Task: estimate the r²SCAN with HSE06 band edges + a polaron self-interaction correction result for an In dopant on a Zr site (In_Zr) in ordered Hf0.5Zr0.5O2 (#65) (remark: this method missed its lab check on levels).
Answer: E_ZPL (electron capture, initial charge 0) 4.67 eV, reorganisation energy λ for electron capture by a centre of charge 0 1.27 eV, average phonon energy ⟨ħω⟩ for electron trapping at a defect of charge 0 48 meV, lower-bound Huang-Rhys factor for capture of an electron by the defect with charge 0 26.3, classical CC-diagram barrier to nonradiative electron trapping by a defect of charge 0 2.27 eV and PL band width W(300 K) for electron capture by the 0 state 0.68 eV

Task: estimate the r²SCAN with HSE06 band edges result for Re on Sn's site in rutile SnO2.
Answer: zero-phonon energy for hole capture at a centre of charge +1 1.87 eV, reorganization energy for hole capture by the q = +1 defect 0.74 eV, avg. phonon energy (h⁺ capture at q = +1) 84 meV, Huang–Rhys factor (lower bound) for hole capture in the +1 charge state 8.8, classical nonradiative hole-trapping barrier (defect charge +1 before capture) 0.43 eV and full width at half maximum of the emission band at 300 K for hole capture at charge +1 0.61 eV

Task: estimate the DD-RSH-CAM result for As on W's site in 2H-WS2 (P63/mmc) (remark: this method missed its lab check on levels).
Answer: E_ZPL (electron capture, initial charge 0) 1.24 eV, reorganisation energy λ for electron capture by a centre of charge 0 0.03 eV, free-to-bound emission peak (radiative electron capture, initial q = 0) 1.21 eV and PL band width W(300 K) for electron capture by the 0 state 0.09 eV

Task: estimate the DD-RSH-CAM result for an In dopant on a Ge site (In_Ge) in cristobalite-like germanium diselenide (#122) (remark: a lower state may be missing; a charge may not be stable; this method missed its lab check on levels).
Answer: E_ZPL (electron capture, initial charge 0) 2.40 eV, reorganisation energy λ for electron capture by a centre of charge 0 0.31 eV, average phonon energy ⟨ħω⟩ for electron trapping at a defect of charge 0 22 meV, lower-bound Huang-Rhys factor for capture of an electron by the defect with charge 0 13.7, classical CC-diagram barrier to nonradiative electron trapping by a defect of charge 0 3.55 eV and free-to-bound emission peak (radiative electron capture, initial q = 0) 2.09 eV